First-principles data

## Hg$_{4}$CdTeSe$_{4}$ (I$\bar{4}$m2, tetragonal)
DFT (PBEsol) results
crystallographic density D$_{x}$: 7.58 g/cm³
total density of states (TDOS) at E$_{F}$: 0.01 per eV per atom

## Hf$_{2}$CoP (P2$_{1}$/m, monoclinic)
DFT (r2SCAN) results
crystallographic density D$_{x}$: 11.57 g/cm³
energy above the lowest-energy combination of other phases: 22 meV/atom
cohesion energy: 6.13 eV atom⁻¹
total density of states (TDOS) at E$_{F}$: 0.60 per eV per atom

## PbY$_{5}$Te$_{4}$ (I4/m, tetragonal)
DFT (r2SCAN) results
crystallographic density D$_{x}$: 6.48 g/cm³
energy above the lowest-energy combination of other phases: 8 meV/atom
cohesion energy: 4.67 eV atom⁻¹
total density of states (TDOS) at E$_{F}$: 0.44 per eV per atom

## ScAsS (P4/nmm, tetragonal)
DFT (r2SCAN) results
crystallographic density D$_{x}$: 4.63 g/cm³
energy above the lowest-energy combination of other phases: 57 meV/atom
cohesion energy: 4.79 eV atom⁻¹
total density of states (TDOS) at E$_{F}$: 0.05 per eV per atom

## trirutile NiTa$_{2}$O$_{6}$
DFT (r2SCAN) results
crystallographic density D$_{x}$: 8.45 g/cm³
energy above the lowest-energy combination of other phases: -32 meV/atom
cohesion energy: 6.87 eV atom⁻¹

## BiCu3Se4 (I-42m)
hybrid DFT (HSE06) results
crystallographic density D$_{x}$: 6.30 g/cm³
energy above the lowest-energy combination of other phases: 41 meV/atom

## ZrNi$_{15}$Sb$_{4}$ (P4/mmm, tetragonal)
DFT (r2SCAN) results
crystallographic density D$_{x}$: 9.59 g/cm³
energy above the lowest-energy combination of other phases: 49 meV/atom
cohesion energy: 4.44 eV atom⁻¹
total density of states (TDOS) at E$_{F}$: 0.76 per eV per atom

## La$_{4}$Co$_{2}$Sn$_{5}$ (C2/m, monoclinic)
DFT (r2SCAN) results
crystallographic density D$_{x}$: 7.13 g/cm³
energy above the lowest-energy combination of other phases: 52 meV/atom
cohesion energy: 4.43 eV atom⁻¹
total density of states (TDOS) at E$_{F}$: 0.34 per eV per atom